DFT results

Within PBEsol, MgCd2S2Te in P3m1, trigonal is found to have a bulk modulus B of 50 GPa.

Within r2SCAN, GeSi2 in I4_1/amd, tetragonal (external pressure of 0.5 GPa) (remark: doubtful: two programs disagree under PBEsol) is found to have a c-axis κ_lat at 300 K of 53.81 W/mK.

Within PBEsol, PdNaCsO2 in C2/m, monoclinic (remark: doubtful) is found to have an orientationally averaged effective hole mass (harmonic average) of 2.683 m_0.

MnInNO in Pmc21 was studied in MACE-MPA-0 (machine-learned potential) (remark: not the ground state), where its G_VRH equals 37.30 GPa, its Young's modulus (Voigt–Reuss–Hill average) equals 99.53 GPa, its Voigt-Reuss-Hill Poisson ratio ν_VRH equals 0.334, its polycrystalline longitudinal sound velocity equals 5.276 km s⁻¹, its S-wave velocity of the polycrystalline material equals 2.634 km s⁻¹ and its elastic Debye temperature θ_D equals 353.4 K.

Within RPA@r2SCAN, MgPb2S3 in P-3m1, trigonal is found to have a ΔE_f of -1.0 eV/atom.

Within r2SCAN, ZrTi4N4 in I4/m, tetragonal (ε_biax = -1.5% in the (001) plane) is found to have a relative change in the (001) interplanar spacing of 0.998 %.

Within r2SCAN+rVV10, Ca2BaI6 in R-3m, rhombohedral is found to have a calculated minimum vertical band gap of 3.962 eV.

MoTi5N6 in P-3m1, trigonal was studied in SevenNet-l3i5 (machine-learned potential), where its average volume per atom equals 10 Å^3/atom.

AuFeF6 in R-3, rhombohedral was studied in PBEsol, where its magnetization M equals 0.4 μB/atom.

Within PET-OMat-S (machine-learned potential), HfSe2 in Fddd, orthorhombic is found to have a highest Γ-point phonon frequency of the simulation cell of 236.2 cm⁻¹.

C54 TiGe2 was studied in r2SCAN, where its lowest optical phonon frequency at Γ (imaginary shown as negative) equals 96.71 cm⁻¹.

NaSr2InI2Br4 in P1 (at 0.5 GPa) was studied in PBEsol (remark: without LO-TO splitting), where its highest optical phonon frequency at Γ equals 154 cm⁻¹.